Simulation summary

Within vdW-DF-C09, phosphorus replacing germanium (site 4 of 4) in Si3Ge2Sn (P3m1) (site fraction 1/12) is found to have a computed energy gap between occupied and unoccupied states of 0.000 eV.